DFT results

We ran r2SCAN+U on Ca3Mn2Si4O14 in C2/c (remark: the magnetic order is undecided) and found that its net spin moment is 0.3 μB per atom. We ran r2SCAN on RaSm63 in Fm-3m, No. 225 (remark: 4f moments left out) and found that its net spin moment is 0.0 μB per atom. When Cs9PTe3 in Pm-3m, No. 221 is calculated with r2SCAN+rVV10, the net spin moment is 0.0 μB per atom. We ran r2SCAN on Pt4Zn5 in I4/mmm, No. 139 and found that its net spin moment is 0.0 μB per atom. When Mg5Re2N8 in Pm, No. 6 is calculated with r2SCAN, the net spin moment is 0.0 μB per atom. When Sr2Y2(CN2)5 in C2/m, No. 12 is calculated with r2SCAN, the net spin moment is 0.0 μB per atom. When HfNb4O8 in Cmce, No. 64 is calculated with r2SCAN, the net spin moment is 0.0 μB per atom. When ZrTc4Ge2 in P42/mnm is calculated with r2SCAN, the net spin moment is 0.0 μB per atom.